F on O's site in amorphous In-Ga oxide (In:Ga = 1:2); HISS (remark: a learned potential made the glass; not checked against measurements; some sites trap no further electrons; some of its traps are shallow in r2SCAN, and may ionise in a larger cell); σ of ε(+1/-1) over sites: 0.36 eV
single H trapped at an O vacancy in amorphous In–Zn–O with an In:Zn cation ratio of 1:3; HSE (remark: a learned potential made the glass; not checked against measurements; the RPA puts such levels lower in energy; some of its traps are shallow in r2SCAN, and may ionise in a larger cell); σ of ε(+1/-1) over sites: 0.26 eV; standard deviation of the (+1/-1) charge transition level over sites, after any downhill hop in each charge state: 0.26 eV